Simulation summary

Zr at the Σ3 (111)[1-10] symmetric tilt grain boundary in bcc Mo (one solute atom per 0.69 nm²) was studied in RPBE (remark: only its sign in r2SCAN was checked against measurements), where its Rice-Wang change in the work of separation per solute atom (negative if embrittling) (solute at its most stable site on either fracture surface) equals -0.46 eV. Ta segregated at the Σ5 (210)[001] symmetric tilt grain boundary in fcc Cu (Γ = 1/0.86 atoms/nm²) was studied in RPBE (remark: only its sign in r2SCAN was checked against measurements), where its Rice-Wang change in the work of separation per solute atom (negative if embrittling) (solute at its most stable site on either fracture surface) equals -0.01 eV. F at the Σ3 symmetric tilt boundary with (111) boundary plane and [1-10] tilt axis in fcc Rh (Γ = 1/0.75 atoms/nm²) was studied in r2SCAN (remark: only its sign was checked against measurements; the host has moments that may be an artifact), where its Rice-Wang change in the work of separation per solute atom (negative if embrittling) (solute at its most stable site on either fracture surface) equals -3.54 eV and its change in the work of separation per area (solute at its most stable site on either fracture surface) equals -0.76 J/m². Within r2SCAN, cobalt at the (10-13)[1-210] symmetric tilt grain boundary in hcp ruthenium (Γ = 1/0.67 atoms/nm²) (remark: only its sign was checked against measurements; the host has moments that may be an artifact) is found to have a Rice-Wang change in the work of separation per solute atom (negative if embrittling) (solute at its most stable site on either fracture surface) of -0.44 eV and a change in the work of separation per area (solute at its most stable site on either fracture surface) of -0.11 J/m².